First-principles data

HSE06 gives the (101̄0) facet of Mg₃RuRh₂Sn₃ [No. 189] (film 6.5 angstroms in thickness) (remark: doubtful: it includes the strain energy of another functional's geometry) a γ_surf of 1.30 J m-2.

mBEEF gives a neutral molybdenum vacancy (Vac_Mo) (site 6 of 6) in HfVMo₁₄ [No. 65] (supercell of 32 atoms) a density of states N(E) averaged over approximately EF ± 0.4 eV of 0.623 states/eV per atom.